We ran r2SCAN ΔSCF on r2SCAN+rVV10 geometries on a C atom (in C2H6N; bonded to 3 H and N; C-N 1.47 Å) of the adsorbed product of the step SiMe3(NMe2) → SiMe3* + NMe2* on clean monoclinic HfO2(-111) surface (coverage 0.76 per nm²) (remark: its lab check passed, but had no case like this; the product may have lower forms) and found that its BE(C 1s) relative to E_vac of the surface prior to adsorption (single-line experimental calibration) is 290.03 eV.
We ran rev-vdW-DF2 on Ru(cyclo[C(CH2CH2)CHCHCHCHCH])/Ru(10-15) and found that its net QTAIM charge on the adsorbate is -0.39 e, its adsorption-induced work function change at a coverage of one adsorbate per 1.35 nm² is -0.70 eV and its wavenumber of the stiffest harmonic adsorbate mode is 3076 cm^-1.
We ran DFT (r2SCAN) on 4H-silver (r2SCAN structure) and found that its ballistic conductance per unit area across the (0001) plane is 0.850 ×10¹⁵ S/m², its ballistic conductance per unit area across the (10-10) plane is 0.856 ×10¹⁵ S/m², its ballistic conductance per unit area across the (11-20) plane is 0.912 ×10¹⁵ S/m² and its ballistic conductance per unit area across the (10-11) plane is 0.860 ×10¹⁵ S/m².
When rocksalt-structured Ga0.75Sc0.25N with substitutional La at a cation fraction of 4.17% (stress-free, one quasi-random Ga34Sc12La2N48 cell) is calculated with DFT (PBEsol) (remark: the same calculation in r2SCAN+rVV10 missed its lab check), the relative energy with respect to the wurtzite phase is 447.0 meV per formula unit.
When a bilayer of MoSSe (S-Mo-Se from the bottom) on MoSSe (Se-Mo-S from the bottom) midway between AbA BcB and AbA CaC stacking (sites lettered from the bottom, anions in capitals, in an applied vertical field D/ε0, positive upward, atoms held fixed) is calculated with DFT-LDA (remark: not checked against measurements), the relative energy with respect to AbA BcB stacking at a field of 2 V/nm is 20.26 meV per unit cell.
When O migration by the interstitial mechanism in NbAl3 [I4/mmm] (in the slowest direction, along [001]) is calculated with PBEsol + harmonic transition-state theory on rescaled r2SCAN geometries and vibrations (remark: not checked against measurements), the base-10 logarithm of the diffusivity D (m²/s) at 100 °C is -22.8, the base-10 logarithm of the diffusivity D (m²/s) at 400 °C is -15.3, the base-10 logarithm of the diffusivity D (m²/s) at 800 °C is -11.8, the activation energy for diffusion from the Arrhenius slope at 400 °C is 1.24 eV and the log₁₀ of the diffusivity prefactor in m²/s at 400 °C is -6.0.
When H3O⁺-mediated Hf–O bond hydrolysis in Hf(OH)3–OHf(OH)3 (HfO2 cluster model) in aqueous solution (3 further explicit waters, etchant at 1 mol/L, hydrolysis) is calculated with LC-ωPBE-D3(BJ)/SMD//B3LYP-D4 (remark: this method missed its lab check; the metal has fewer neighbors than in many solids, so may react far more easily than its film; the metal may hold too few waters; ωB97M-V's barriers on metals are below measured ones; forms with a further bridge, which can be much lower, were left out), the Gibbs free energy barrier at 25 °C (largest rise from the reactants or any preceding minimum) is 67.6 kJ/mol and the log10 of the pseudo-first-order Eyring rate constant per bond in s⁻¹ at 25 °C and 1 mol/L etchant is 0.9.
We ran RPBE//r2SCAN+rVV10 on the reaction O-SiHCl2* + H → O-SiCl2* + H2 (hydrogen abstraction by a radical; following O-H* + SiHCl3 → O-SiHCl2* + HCl; the grafted Si is bonded to one O of the surface) on α-cristobalite SiO2(101) with a single-silanol density of 4.9 nm⁻² (1.63 nm² cell) (remark: not checked against measurements; no other adsorption site was searched) and found that its reactant adsorption energy (negative if bound) is 0.01 eV.
When the reaction WCl3* → WCl2* + Cl* on W(110) is calculated with rev-vdW-DF2 (remark: this method missed its lab check; the barrier may be far too high, as the path may not begin at the reactant's lowest pose; further bonds break past the saddle), the transition-state energy relative to the adsorbed reactant is 0.56 eV.
We ran B3LYP-D4/C-PCM on Si(OSiH3)2(OH)-OH in an aqueous medium (before any attack on the bond shown by the dash) and found that its silicon–oxygen separation along the bond to the leaving group is 1.636 Å.
We ran optB88-vdW//rev-vdW-DF2 on a layer of adsorbed CHC on aluminum-terminated Al3Ta (110) (1.4 nm² cell) (remark: not checked against measurements; the surface itself rearranges; a forced packing, past saturation) and found that its average formation energy per adsorbate at a coverage of 12.9 nm⁻², relative to gas-phase CH4 and H2 is 4.03 eV.
When AlScAg2 [#225] is calculated with DFT (r2SCAN) (remark: not checked against measurements), the ballistic conductance per unit area across the (001) plane is 0.505 ×10¹⁵ S/m², the ballistic conductance per unit area across the (110) plane is 0.521 ×10¹⁵ S/m², the ballistic conductance per unit area across the (111) plane is 0.557 ×10¹⁵ S/m² and the average Sharvin conductance per unit area over all plane orientations is 0.530 ×10¹⁵ S/m².